1. α-cristobalite SiO2(101) with 4.9 single silanols per nm², band of the Si-O stretch of O bonded to Hf and Si (mixed with the Hf-O stretch of O bonded to Hf and Si; one mode per cell) at the reacting site before the step O-HfI3* + NH3 → O-HfI2(NH2)* + HI (earlier: HfI4 binds at O-H and loses I as HI), 1.6 nm² cell: GGA-PBEsol (remark: such values missed their lab check in r2SCAN+rVV10) harmonic frequency 995 cm-1
2. β-Si₃N₄(0001) with NH₂ and NH coverages of 6.0 and 6.0 nm⁻², band of the N-H stretch of hydrogen-bonded NH2 bonded to Si (one mode per cell) at the reacting site after the step N-HfCl2(NH2)* + NH3 → N-HfCl(NH2)2* + HCl (earlier: HfCl4 binds at N-H and loses Cl as HCl, then NH3 replaces the grafted group's Cl with NH2, releasing HCl), 1.5 nm² supercell: GGA-PBEsol (remark: such values missed their lab check in r2SCAN+rVV10; the product may have lower forms) harmonic frequency 3034 cm-1
3. OH-terminated amorphous InGaZnO₄ (6.9 OH nm⁻²), band of the scissor of CH2 bonded to C and N (mixed with the antisymmetric deformation of CH3 bonded to C; 2 modes per cell) at the reacting site before the step O-SiH2(NEt2)* + H2O → O-SiH2(OH)* + HNEt2 (earlier: SiH2(NEt2)2 binds at O-H and loses NEt2 as HNEt2), 1.2 nm² supercell: r2SCAN+rVV10 (remark: such values missed their lab check in r2SCAN+rVV10; one small patch, and a learned potential made the glass) intensity-weighted mean harmonic frequency 1492 cm-1, harmonic wavenumber with deuterium substituted for hydrogen 1084 cm-1
4. H-covered GaN(0001), band of the Ga-H stretch of GaH bonded to three N (2 modes per cell) at the reacting site before the step H* + H* → H2(g) (at two neighbouring top atoms (Ga-H and Ga-H); with H on three top atoms in four), 1.0 nm² supercell: rev-vdW-DF2 intensity-weighted mean harmonic frequency 1932 cm-1
5. OH-terminated amorphous Al₂O₃ (7.2 OH nm⁻²), band of the Al-O stretch of OH bonded to Al (one mode per cell) at the reacting site before the step O-H* + SiMe3(NMe2) → O-SiMe3* + HNMe2, 1.1 nm² supercell: GGA-PBEsol (remark: such values missed their lab check in r2SCAN+rVV10; one small patch, and a learned potential made the glass) harmonic frequency 798 cm-1
6. hydroxylated (-111) face of monoclinic-phase HfO₂ with singly coordinated OH at 2.3 nm⁻² and bridging OH at 2.3 nm⁻², band of the Mo-O stretch of O bonded to three Hf and Mo (mixed with the Mo-O stretch of OH bonded to Hf and Mo; Hf-O stretch of O bonded to three Hf and Mo; one mode per cell) at the reacting site after the step O-MoF5* + H2O → O-MoF4(OH)* + HF (earlier: MoF6 binds at O-H and loses F as HF), 1.3 nm² supercell: rev-vdW-DF2 (remark: such values missed their lab check in r2SCAN+rVV10; other bonds also changed, which the equation doesn't show; the product may have lower forms) harmonic frequency 591 cm-1
7. bare Rh(111), band of the up-and-down vibration of H bonded to three Rh (one mode per cell) at the reacting site before the step F* + H* → HF (earlier: HF dissociates at a bond to H), 1.0 nm² cell: GGA-PBEsol (remark: such values missed their lab check in r2SCAN+rVV10) harmonic frequency 1134 cm-1
8. clean Mo(110) surface, band of the rock of CH3 bonded to N (the 2nd highest in wavenumber of 4 such; one mode per cell) at the reacting site before the step NMe2* → MeN=CH2* + H* (earlier: NMe2 is adsorbed alone), 1.1 nm² supercell: GGA-PBEsol (remark: such values missed their lab check in r2SCAN+rVV10) harmonic frequency 1071 cm-1
9. clean Ir(111) surface, band of the symmetric C-H stretch of CH3 bonded to Si (3 modes per cell) at the reacting site before the step SiMe3* → SiMe2* + Me* (earlier: SiMe3(NMe2) dissociates at its bond to NMe2), 1.0 nm² supercell: r2SCAN+rVV10 (remark: such values missed their lab check in r2SCAN+rVV10) intensity-weighted mean harmonic frequency 2985 cm-1, Morse-corrected vibrational frequency 2855 cm-1, harmonic wavenumber with deuterium substituted for hydrogen 2144 cm-1
10. cubic gallium phosphide, substitutional O impurity at the P site neighboring a substitutional O impurity at the P site, charge -2, C1 symmetry, local vibrational mode: the 2nd highest of 5, shared by the defect's O and O: PBEsol at r2SCAN's lattice (remark: the cell may be too small) harmonic frequency calculated in the 64-atom host supercell with one k-point 485 cm-1
11. zinc-blende indium phosphide [F-43m, #216], substitutional N impurity at the P site neighboring a substitutional O impurity at the P site, charge -1, C1 but nearly Cs symmetry, local vibrational mode: the 2nd highest of 5: RPBE at r2SCAN's lattice harmonic frequency calculated in the 64-atom host supercell with one k-point 457 cm-1
12. HfZrO4 [Pc], La on Hf's site next to interstitial H, polar orthorhombic phase, Hf and Zr in alternate (001) planes, charge -2, C1 symmetry, local vibrational mode: the 2nd highest of 3: PBEsol at r2SCAN's lattice harmonic vibrational frequency 1094 cm-1
13. cubic boron nitride, interstitial H, charge 0, C3v symmetry, local vibrational mode: the only one, mainly a stretch of N-H: r²SCAN (remark: rough, as the stretch pulls hard on its neighbours) harmonic vibrational frequency 2741 cm-1, harmonic frequency calculated in the 96-atom host supercell with one k-point 2800 cm-1, wavenumber ν̃ in the harmonic approximation for ²H on the defect's H site 1981 cm-1, harmonic LVM frequency for ¹⁵N instead of ¹⁴N at one nitrogen located 1.06 Å from the defect hydrogen 2738 cm-1
14. CuAu-I ordered InGaAs2 [P-4m2], Si on Ga's site next to Zn on Ga's site, In and Ga in alternate (001) planes (the real alloy is mostly random), charge 0, Cs symmetry, local vibrational mode: the 3rd highest of 3: PBEsol at r2SCAN's lattice harmonic frequency calculated in the 64-atom host supercell with one k-point 335 cm-1
15. (2×1)-reconstructed Ge(100) surface with each dimer capped by one SH and one H and all SH on the same side of the row, gain peak (mostly the symmetric C-H stretch of CH3 bonded to Si) in the infrared difference spectrum (after less before, reacting groups only, field normal to the surface, 20 cm-1 line width) of the step S-H* + SiMe3(NMe2) → S-SiMe3* + HNMe2, 1.3 nm² supercell: r2SCAN+rVV10 (remark: the product may have lower forms) harmonic frequency 3014 cm-1
16. AlN(10-10), with one OH on each top Al and one H on each top N, band of the bend of OH bonded to Al and Mo (mixed with the bend of NH bonded to three Al; one mode per cell) at the reacting site after the step O-H* + MoO2Cl2 → O-MoO2Cl* + HCl, 0.9 nm² cell: r2SCAN+rVV10 (remark: the product may have lower forms) harmonic frequency 922 cm-1